Calculations on a calcium atom occupying an aluminum lattice site paired with a nitrogen monovacancy in wurtzite aluminium nitride (P6$_3$mc) (charge -1, spin 1/2, about C1 symmetry, nucleus: Al with 3 N at 1.88 to 1.92 Å, with the most spin) with DD-PBE0 on HSE06 geometries yield a ²⁷Al C$_Q$ of 4.40 MHz and a net unpaired spin inside the atomic Voronoi polyhedron of 0.267 electrons.